Calculated properties

DFT (PBEsol) run on rhombohedral CdBe₃STe₃ (No. 160) (remark: doubtful) finished: electron band mass = 0.27 m₀